Simulation summary

TcPdO4 (P21/c); r2SCAN; volume 10.9 Å³ per atom